## AlFeNbRu (#216)
r2SCAN results
Al 3p electron count per atom (filled states): 2.3
mean energy of the filled aluminum 3p states measured from the valence band edge: -3.46 eV

## CaInMgSn (#47), 119Sn Mössbauer spectrum
r2SCAN results
isomer shift (IS) at the Sn site relative to CaSnO3 or SnO2: 2.15 mm/s
quadrupole splitting (QS) at the Sn site: -1.46 mm/s
principal EFG component Vzz at the Sn site: 15.8 ×10²¹ V/m²
electric field gradient asymmetry η at the tin nucleus: 0.84

## H8LaPu2 (#71)
r2SCAN results
DOS at the Fermi level (SOC included): 0.39 per eV per atom

## Ir3La2NiSn4 (#115)
r2SCAN results
Ir 5d electron count per atom (filled states): 8.2
EF-referenced center of mass of the occupied Ir 5d partial DOS: -2.54 eV
Sn 5s electron count per atom (filled states): 1.3
EF-referenced center of mass of the occupied Sn 5s partial DOS: -7.98 eV
Sn 5p electron count per atom (filled states): 2.7
EF-referenced center of mass of the occupied Sn 5p partial DOS: -3.31 eV

## GaMgPt2 (#139)
r2SCAN results
bulk modulus B0: 171 GPa

## Au2Cu3 (#71)
r2SCAN results
DOS at the Fermi level (SOC included): 0.27 per eV per atom

## AcBr6Na2Rb (#146)
r²SCAN+rVV10 results
electron effective mass: 0.38 m₀

## Li2PmSe4Sm (#10)
r²SCAN shifted to the HSE06 gap results
static refractive index n(0): 2.50
electronic dielectric constant: 6.27
refractive index n (λ = 589 nm): 2.71
zero-frequency electronic birefringence Δn(0): 0.110
birefringence at 589 nm: 0.148
direct absorption onset at α = 1 μm⁻¹: 3.14 eV

## Br4IRbTi (#12)
r²SCAN+rVV10 results
dNN(Ti–Br): 2.37 Å
dNN(Ti–I): 2.81 Å
dNN(Rb–Br): 3.43 Å

## Ag5AuPd6 (#65)
r2SCAN results
reflectance at 450 nm: 49 %
reflectance at 550 nm: 55 %
reflectance at 633 nm: 58 %
reflectance at 650 nm: 59 %

## Al2Fe2IrMn2Pt (#115)
r2SCAN results
CIELAB lightness L*: 79
a* coordinate in CIELAB color space: 0.00
b* value: 3
CIE 1976 a,b chroma: 3

## Ca2GaOY (#123)
r2SCAN results
optical absorption per unit volume of a small spherical particle in water between 400 and 700 nm: 19 μm²/μm³
optical absorption per unit volume of a small spherical particle in water between 700 and 1350 nm: 4.9 μm²/μm³

## LaSc2Se4 (#63)
r2SCAN results
unscreened Drude ħω_p: 2.11 eV
unscreened plasma energy (minimum over polarisation directions): 1.40 eV
position of the lowest plasmon resonance: 16.92 eV
solar absorptance αs (opaque): 73 %
VLT (10 nm film): 81 %
spectral width of the indefinite-permittivity range: 0.21 eV

## Zn(IO3)2·2H2O (#2)
r²SCAN+rVV10 results
bulk modulus B0: 37 GPa

## GaRh2Si (#123)
r2SCAN results
imaginary part of the interband dielectric function at 0.5 eV: 30
imaginary part of the interband dielectric function at 0.75 eV: 59
imaginary part of the interband dielectric function at 1 eV: 30
imaginary part of the interband dielectric function at 1.25 eV: 21
imaginary part of the interband dielectric function at 1.5 eV: 22
imaginary part of the interband dielectric function at 2 eV: 16

## BrN3Sr (#11)
r2SCAN results
computed minimum direct band gap: 4.42 eV

## CsF6RbTc (#163)
r2SCAN results
total magnetic moment per atom: 0.33 μB/atom

## K4U3PuO12 (Im-3m)
r²SCAN+U results
cell volume per atom: 15.8 Å3/atom

## In5As3S3 (Pmm2)
r²SCAN+rVV10 shifted to the HSE06 gap results
computed offset of the absorption onset above the band gap: 0.24 eV
direct absorption onset at α = 10 μm⁻¹: 2.69 eV
direct absorption coefficient at 589 nm: 6.0 per μm
limiting efficiency of a 0.5-micrometre-thick solar cell based on the direct absorption spectrum: 26.3 %

## Hg2IrO6Rb2 (#2)
r2SCAN results
magnitude of the spin contribution to the iridium magnetic moment in the presence of SOC: 0.89 μB

## C6Ca3F2MnNa6O18 (#1)
r²SCAN+U results
formation energy: -2.30 eV atom⁻¹

## Fe3Zn2 (#2)
r2SCAN results
cell volume per atom: 12.5 Å3/atom

## Co3F8Zn (#21)
r²SCAN+U results
electron effective mass: 7.40 m₀

## As3La2Y (#139)
r²SCAN+rVV10 results
bulk modulus B0: 74 GPa

## Ni2PtSc4Zn (#166)
r2SCAN results
real part of the relative permittivity at 633 nm: -1.2
imaginary part of the relative permittivity at 633 nm: 9.2

## Fr5HCl4 (Immm)
HSE06 results
computed energy gap: 3.65 eV

## B4LuNi (#55)
r2SCAN results
B 2p electron count per atom (filled states): 2.5
EF-referenced center of mass of the occupied B 2p partial DOS: -4.94 eV

## FeNiSi4Y2 (#38)
r2SCAN results
formation energy: -0.70 eV atom⁻¹

## Cl6SrTl2V (#148)
r²SCAN+U+rVV10 results
effective hole mass parallel to the ab plane: 19 m₀
hole mass parallel to the c-axis: 13 m₀

## PtAgZn4 (C2/m)
r2SCAN results
DOS(EF): 0.25 per eV per atom

## InSc3Zr2 (#26)
r2SCAN results
formation energy: -0.15 eV atom⁻¹

## K2Mg2SbAs (P4mm)
r²SCAN+rVV10 results
cell volume per atom: 28.9 Å3/atom